Computed values

Within PBEsol, the point defect P(N) (next to 3 Hf and 3 Sc) in Sc2HfN3 (space group P-3m1) (1 out of 12) is found to have a N(E) within ~0.4 eV of EF of 0.183 states/eV per atom.

Within MS-PBEl, the point defect N(O) (next to 2 W) in WTiO4 (space group Pmc21) (1 out of 16) is found to have a N(E) within ~0.4 eV of EF of 0.337 states/eV per atom.